{"compound": "cubic intermetallic CaNi4Bi12", "space_group": "Im-3, no. 204", "method": "r2SCAN+rVV10", "real part of the relative permittivity at 633 nm": -7.8, "imaginary part of the dielectric constant at a wavelength of 633 nm": 25}
{"compound": "orthorhombic intermetallic Pd3Cu2Ag3", "space_group": "Immm, no. 71", "method": "r²SCAN", "real part of the relative permittivity at 633 nm": -7.6, "imaginary part of the dielectric constant at a wavelength of 633 nm": 15}
{"compound": "monoclinic intermetallic VNi2Pt2", "space_group": "C2/c, no. 15", "method": "r²SCAN", "ΔE_f [eV atom⁻¹]": -0.32}
{"compound": "Cs2Sn2Se2S", "space_group": "C2/m", "method": "r2SCAN + SOC", "valence-band spin splitting [meV]": 0.00, "valence-band spin-splitting coefficient α [eV Å]": 0.00, "CB spin splitting [meV]": 0.00, "linear spin-splitting coefficient of the conduction band [eV Å]": 0.00}